Relaxed structures from a DFT study of C substituting for Si at the coincidence interface of C54 TiSi2(001) with Ti-terminated TiN(111)

They can include metastable forms and reference structures, such as a clean host or a free molecule. Learned potentials proposed many of the starting structures, and made any amorphous part.

A slab (N57Si84Ti118, net moment 9.9 μB), relaxed in r2SCAN with the first 59 atoms held:
259
Lattice="11.873 4.1324 0 2.3153 12.3972 0 0 0 33.44" pbc="T T F"
N 5.993 2.881 12.629
N 10.833 10.036 12.637
N 9.554 12.662 12.638
N 11.152 15.067 12.637
N 1.489 0.721 12.671
N 3.136 3.07 12.661
N 10.489 5.062 12.72
N 7.623 5.269 12.656
N 4.684 5.479 12.679
N 1.853 5.725 12.714
N 12.097 7.457 12.729
N 9.222 7.666 12.7
N 6.315 7.886 12.724
N 3.45 8.088 12.681
N 7.937 10.29 12.687
N 5.061 10.464 12.736
N 2.166 10.709 12.698
N 12.441 12.46 12.67
N 6.671 12.865 12.661
Ti 6.109 4.567 13.722
Ti 10.93 11.698 13.731
Ti 4.564 2.109 13.843
Ti 7.717 6.919 13.849
Ti 9.324 9.356 13.83
Ti 5.141 12.143 13.834
Ti 1.655 2.391 13.873
Ti 8.968 4.285 13.901
Ti 3.227 4.673 13.916
Ti 4.81 7.104 13.888
Ti 1.941 7.447 13.91
Ti 12.232 9.164 13.885
Ti 3.497 9.743 13.884
Ti 8.077 11.992 13.892
Ti 2.341 12.381 13.874
Ti 12.467 14.15 13.855
Ti 9.672 14.332 13.866
Ti 10.572 6.721 13.986
Ti 6.492 9.552 13.988
Si 6.182 6.657 16.047
Si 10.833 9.557 16.049
Si 13.532 13.508 16.039
Si 8.488 13.602 16.032
Si 1.203 1.204 16.094
Si 3.486 2.709 16.054
Si 8.522 5.519 16.061
Si 8.543 10.79 16.062
Si 3.856 11.013 16.078
Si 10.798 15.091 16.07
Ti 6.071 3.892 16.218
Si 3.765 5.577 16.19
Si 1.316 6.602 16.196
Ti 10.915 12.4 16.217
Ti 1.279 3.96 16.28
Ti 10.782 3.991 16.3
Ti 3.899 8.213 16.301
Ti 8.494 8.15 16.286
Ti 6.212 12.269 16.264
Si 6.184 9.599 16.443
Si 10.831 6.714 16.457
Ti 4.488 2.155 6.504
Ti 1.608 2.373 6.511
Ti 8.991 4.333 6.507
Ti 6.106 4.551 6.503
Ti 3.222 4.767 6.507
Ti 10.603 6.722 6.513
Ti 7.722 6.941 6.51
Ti 4.84 7.161 6.512
Ti 1.958 7.377 6.51
Ti 12.215 9.114 6.511
Ti 9.335 9.328 6.511
Ti 6.455 9.549 6.514
Ti 3.575 9.77 6.515
Ti 10.95 11.723 6.502
Ti 8.069 11.939 6.505
Ti 5.189 12.158 6.512
Ti 2.312 12.38 6.511
Ti 12.569 14.12 6.505
Ti 9.687 14.336 6.499
N 2.988 1.429 7.669
N 7.487 3.607 7.662
N 4.602 3.824 7.662
N 1.723 4.041 7.671
N 11.983 5.781 7.675
N 9.105 5.998 7.674
N 6.219 6.217 7.67
N 3.337 6.436 7.67
N 10.717 8.386 7.674
N 7.835 8.604 7.674
N 4.955 8.823 7.676
N 2.077 9.044 7.672
N 12.332 10.782 7.669
N 9.449 10.995 7.667
N 6.569 11.213 7.671
N 3.691 11.435 7.677
N 11.066 13.393 7.661
N 8.183 13.608 7.662
N 12.685 15.787 7.67
Ti 1.488 0.704 8.904
Ti 5.984 2.88 8.884
Ti 3.102 3.097 8.897
Ti 10.485 5.057 8.91
Ti 7.602 5.276 8.893
Ti 4.717 5.49 8.892
Ti 1.841 5.707 8.904
Ti 12.099 7.447 8.909
Ti 9.216 7.665 8.908
Ti 6.334 7.882 8.91
Ti 3.455 8.1 8.91
Ti 10.832 10.054 8.895
Ti 7.947 10.27 8.903
Ti 5.069 10.488 8.909
Ti 2.19 10.711 8.903
Ti 12.447 12.45 8.89
Ti 9.564 12.664 8.885
Ti 6.682 12.879 8.895
Ti 11.183 15.062 8.893
N 4.486 2.15 10.164
N 1.604 2.374 10.187
N 8.989 4.336 10.173
N 6.1 4.553 10.16
N 3.214 4.766 10.177
N 10.604 6.72 10.19
N 7.723 6.94 10.186
N 4.831 7.161 10.185
N 1.955 7.378 10.178
N 12.216 9.111 10.184
N 9.33 9.321 10.183
N 6.448 9.542 10.194
N 3.571 9.766 10.191
N 10.947 11.72 10.165
N 8.058 11.936 10.171
N 5.184 12.152 10.183
N 12.565 14.125 10.173
N 9.678 14.332 10.156
N 14.18 16.515 10.19
Ti 7.493 3.609 11.425
Ti 4.593 3.826 11.432
Ti 6.208 6.224 11.443
Ti 12.336 10.777 11.444
Ti 9.438 10.984 11.431
Ti 11.062 13.396 11.429
Ti 8.186 13.605 11.437
Ti 2.983 1.427 11.451
Ti 1.724 4.044 11.482
Ti 11.985 5.787 11.489
Ti 9.107 5.997 11.475
Ti 3.337 6.426 11.472
Ti 10.722 8.378 11.472
Ti 7.82 8.6 11.484
Ti 4.952 8.828 11.498
Ti 2.057 9.044 11.457
Ti 6.563 11.204 11.478
Ti 3.681 11.436 11.461
Ti 12.684 15.79 11.473
Ti 4.929 1.939 18.237
Ti 12.067 14.341 18.232
Si 7.369 3.343 18.293
Si 2.592 3.358 18.333
Si 4.876 4.693 18.311
Ti 7.316 6.077 18.32
Si 2.535 8.789 18.339
Ti 9.691 10.209 18.32
Si 2.575 11.585 18.32
Si 12.119 11.602 18.309
Si 9.618 12.947 18.295
Si 4.857 12.96 18.298
Si 9.642 4.726 18.381
Ti 2.558 6.076 18.387
Ti 12.094 6.057 18.418
Si 4.995 7.454 18.41
Si 9.692 7.478 18.433
Si 7.312 8.812 18.425
Si 12.011 8.819 18.395
Ti 4.898 10.225 18.407
Si 7.352 11.557 18.367
Si 4.993 3.32 20.433
Si 12.001 12.966 20.433
Si 12.064 15.714 20.44
Si 0.168 0.519 20.492
Ti 2.574 1.945 20.462
Si 2.53 4.68 20.49
Si 7.276 4.667 20.465
Ti 4.933 6.053 20.508
Ti 9.677 6.073 20.53
Si 2.597 7.466 20.499
Si 7.346 7.451 20.525
Si 12.084 7.479 20.505
Si 4.905 8.804 20.511
Si 9.639 8.838 20.533
Ti 2.559 10.196 20.476
Ti 7.316 10.209 20.526
Ti 12.055 10.235 20.493
Si 4.961 11.633 20.487
Si 9.72 11.621 20.477
Si 7.25 12.957 20.453
Ti 9.655 14.344 20.454
Si 1.371 2.62 22.604
Si 6.12 2.654 22.604
Ti 3.775 4.016 22.589
Ti 8.537 4.013 22.587
Si 1.408 5.399 22.595
Si 6.181 5.374 22.608
Si 10.936 5.405 22.587
Ti 6.117 8.145 22.632
Ti 10.882 8.155 22.635
Si 6.051 10.883 22.591
Si 10.803 10.878 22.621
Ti 3.719 12.267 22.602
Ti 8.457 12.262 22.62
Ti 13.221 12.266 22.591
Si 10.871 13.639 22.585
Si 6.128 13.685 22.579
Si 13.19 14.998 22.561
Si 3.731 6.767 22.657
Si 8.473 6.779 22.693
Si 3.761 9.509 22.653
Si 8.525 9.528 22.708
Si 1.46 1.255 24.72
Ti 1.36 4.004 24.741
Ti 10.914 3.991 24.668
Si 3.677 5.354 24.71
Si 6.24 6.726 24.688
Si 10.906 6.726 24.734
Si 1.357 6.754 24.714
Si 6.141 9.634 24.743
Si 3.675 10.892 24.739
Ti 6.084 12.295 24.699
Si 13.273 13.643 24.716
Si 8.484 13.701 24.713
Si 10.809 15.009 24.71
Si 3.752 2.655 24.75
Ti 6.148 4.059 24.829
Si 8.629 5.344 24.766
Si 10.859 9.518 24.793
Ti 10.837 12.274 24.787
Ti 3.805 8.117 24.866
Si 8.387 10.91 24.863
Ti 8.45 8.154 24.951
Si 4.96 6.019 26.641
Ti 5.014 2.093 26.839
Si 7.515 3.272 26.84
Ti 12.167 5.968 26.846
Si 6.135 8.271 26.754
Si 2.413 8.875 26.842
Si 12.22 11.522 26.841
Si 9.442 13.021 26.842
Ti 11.991 14.237 26.828
Si 2.673 3.314 26.864
Si 9.81 4.537 26.907
Ti 2.462 5.954 26.871
Ti 7.508 6.034 26.903
Si 9.95 7.209 26.933
Si 11.964 8.783 26.874
Ti 9.726 10.324 26.928
Ti 4.844 10.452 26.898
Si 2.399 11.534 26.874
Si 5.064 13.134 26.869
Si 7.178 11.816 27.036
Si 8.226 8.442 27.844
